Simulation summary

With ωB97M-V//ωB97X-D3(BJ), we obtain for gaseous Mo(MeCp)(NO) (name: (methylcyclopentadienyl)(nitrosyl)molybdenum) a proportion of Mo 5s character in the extra electron's orbital in the optimised anion structure of 34 %, a proportion of Mo 4d character in the extra electron's orbital in the optimised anion structure of 29 %, a proportion of O 2p character in the extra electron's orbital in the optimised anion structure of 11 %, a proportion of C 2p character in the extra electron's orbital in the optimised anion structure of 10 %, a proportion of N 2p character in the extra electron's orbital in the optimised anion structure of 8 % and a proportion of the added electron's orbital lying outside the occupied shells of the free atoms at the optimized anion geometry of 6 %. Calculations on gaseous Mo(PH3) (name: (phosphine)molybdenum) with ωB97M-V//ωB97X-D3(BJ) (remark: the ion is at best metastable) yield a proportion of Mo 5s character in the extra electron's orbital in the optimised anion structure of 82 %, a proportion of Mo 4d character in the extra electron's orbital in the optimised anion structure of 6 %, a proportion of the added electron's orbital lying outside the occupied shells of the free atoms at the optimized anion geometry of 8 % and a √⟨r²⟩ of the excess-electron orbital at the anion's equilibrium structure of 3.2 angstrom. Calculations on gaseous Mo(NH2)3 (name: triamidomolybdenum) with ωB97M-V//ωB97X-D3(BJ) yield a proportion of Mo 5s character in the extra electron's orbital in the optimised anion structure of 45 %, a proportion of Mo 4d character in the extra electron's orbital in the optimised anion structure of 45 %, a proportion of the added electron's orbital lying outside the occupied shells of the free atoms at the optimized anion geometry of 7 % and a √⟨r²⟩ of the excess-electron orbital at the anion's equilibrium structure of 2.7 angstrom. With ωB97M-V//ωB97X-D3(BJ), we obtain for gaseous Mo(O)Et (name: ethyloxomolybdenum) (remark: a ground state's spin is unsure) a proportion of Mo 5s character in the extra electron's orbital in the optimised anion structure of 56 %, a proportion of Mo 4d character in the extra electron's orbital in the optimised anion structure of 34 %, a proportion of the added electron's orbital lying outside the occupied shells of the free atoms at the optimized anion geometry of 5 % and a √⟨r²⟩ of the excess-electron orbital at the anion's equilibrium structure of 2.1 angstrom.